Within transition-state theory on HSE06-D3(BJ)//r2SCAN+rVV10, the reaction O-H* + PH3 → O-PH2* + H2 on methylated amorphous SiO2 with 2.8 Si-CH3/nm² and 1.4 OH/nm² (model of SiOCH) (1.45 nm² surface unit cell, gas-phase pressure of 10 Pa) (remark: r2SCAN+rVV10 missed its lab check on sticking probabilities; one patch of a glass that a learned potential made; the slab may have a lower form) is found to have a log10 of the site-normalized net reaction rate in s⁻¹ at 150 °C, with competing channels neglected of -29.7, a log10 of the site-normalized net reaction rate in s⁻¹ at 250 °C, with competing channels neglected of -23.8, a log10 of the site-normalized net reaction rate in s⁻¹ at 350 °C, with competing channels neglected of -19.8 and a log10 of the site-normalized net reaction rate in s⁻¹ at 450 °C, with competing channels neglected of -16.9.
The reaction N-H* + MoO2Cl2 → N-MoO2Cl* + HCl at a full inhibitor layer of 1,2-ethanedithiol (bound by ethanedithiol + NH2* → C2H5S2* + NH3; 3.4 per nm²) on amorphous Si3N4 with 4.3 NH2 and 4.3 NH per 100 Å² of surface (1.16 nm² surface unit cell, gas-phase pressure of 10 Pa) was studied in transition-state theory on optB88-vdW//r2SCAN+rVV10 (remark: not checked against measurements; its edge-sharing tetrahedra may be unusually reactive; one patch of a glass that a learned potential made; the reference layer relaxed to a lower form; the slab has a lower form; with estimated vibrations), where its log10 of the site-normalized net reaction rate in s⁻¹ at 250 °C, with competing channels neglected equals -7.0, its log10 of the site-normalized net reaction rate in s⁻¹ at 400 °C, with competing channels neglected equals -5.6 and its log10 of the site-normalized net reaction rate in s⁻¹ at 550 °C, with competing channels neglected equals -4.7.